Calculated properties

## bare Ge(100)-p(2x2) slab with buckled dimers compared with an amorphous SiO$_2$ slab terminated by 4.1 OH per nm², initial uptake of GeH4 with no inhibitor, p$_{precursor}$ = 10 Pa
transition-state theory on r2SCAN+rVV10 (no better than guessing on published processes) results
remark: this method missed its lab check on sticking probabilities; first steps on ideal surfaces, not a film's selectivity; one patch of a glass that a learned potential made; the limits are for a further step that takes 1 s or no time; the reference surface relaxed to a lower form; the slab has a lower form; this approach missed its lab check on selectivity; uptake on bare Ge may be too low
log10(uptake rate on bare Ge / uptake rate on SiO$_2$) at 500 °C (lower bound): 6.7
log10(uptake rate on bare Ge / uptake rate on SiO$_2$) at 600 °C (lower bound): 4.6
upper limit of log10 selectivity (ratio of uptake rates) for bare Ge over SiO$_2$ at 500 °C: 8.3
upper limit of log10 selectivity (ratio of uptake rates) for bare Ge over SiO$_2$ at 600 °C: 7.5